Calculated properties

A Si atom (bonded to 3 O at 1.62 to 1.66 Å and 1 Si at 2.53 Å; 1.3 Å from the defect's centre; 2.2 Å into the amorphous SiO2 from the interface) at an O vacancy (charge 0; 2.5 Å into the amorphous SiO2 from the interface) in a stack of atomistic model 2 of SiO2 on the (001) surface of silicon was studied in DFT-HSE06 (remark: one small model of the interface), where its ground-state intrinsic atomic orbital (IAO) charge on the silicon atom equals 1.39 e.